Computed values

Calculations on monoclinic Na$_{2}$ZrS$_{3}$ (space group C2/m) with HSE06 yield a computed smallest direct gap of 2.85 eV.

With HSE06, we obtain for tetragonal KCuSe (space group P4/nmm) a computed smallest direct gap of 1.43 eV, a density ρ of 4.31 g/cm^3 and an energy above the convex hull of competing phases of 70 meV atom⁻¹.

Calculations on HfBr2Cl (space group Amm2) with HSEsol yield a computed smallest direct gap of 1.06 eV.

With PBE, we obtain for monoclinic HfSn(PO$_{4}$)$_{2}$ (space group C2) a computed smallest direct gap of 4.40 eV.

With HSE06, we obtain for KAgPdCl6 (space group R3) a computed smallest direct gap of 1.62 eV.

With PBE, we obtain for trigonal BaInIO$_{6}$ (space group P312) a computed smallest direct gap of 2.21 eV.

With r²SCAN+rVV10, we obtain for NaLi2AlF6 (space group P21) (no spin) a computed smallest direct gap of 9.08 eV.

Calculations on Os3C4O4Br8 (space group P1) with r²SCAN+rVV10 yield a computed smallest direct gap of 0.54 eV.

With HSE06, we obtain for rhombohedral RbHoS$_{2}$ (space group R-3m) (remark: 4f levels left out) a computed smallest direct gap of 3.89 eV.

With HSE06, we obtain for monoclinic Cs$_{3}$CuAg$_{2}$P$_{2}$ (space group C2/m) a computed smallest direct gap of 2.07 eV.

Calculations on trigonal CdAl$_{2}$HfS$_{6}$ (space group P-3m1) with HSE06 yield a computed smallest direct gap of 1.04 eV.

Calculations on rhombohedral Lu$_{3}$ZnP$_{3}$S (space group R3m) with HSE06 yield a computed smallest direct gap of 1.66 eV.

With HSE06, we obtain for cubic Cs$_{2}$NaAlBr$_{6}$ (space group Fm-3m) a computed smallest direct gap of 3.80 eV, a density ρ of 3.97 g/cm^3 and an energy above the convex hull of competing phases of 54 meV atom⁻¹.

With HSE06, we obtain for tetragonal rubidium fluoride (space group I4$_{1}$md) a computed smallest direct gap of 7.71 eV. In the lab, RbF (Fm-3m) shows a band gap of 10.4 eV.

With HSE06, we obtain for cristobalite-type boron arsenate (space group I-4) a computed smallest direct gap of 7.42 eV, a density ρ of 3.56 g/cm^3 and an energy above the convex hull of competing phases of -78 meV atom⁻¹. Experimentally, it has a density of 3.642 g/cm³.

With HSE06, we obtain for hexagonal soda ash (space group P-62m) a computed smallest direct gap of 6.83 eV, a density ρ of 2.64 g/cm^3 and an energy above the convex hull of competing phases of 34 meV atom⁻¹. In experiments on Na2CO3 (natrite, C2/m), the density is 2.54 g/cm³.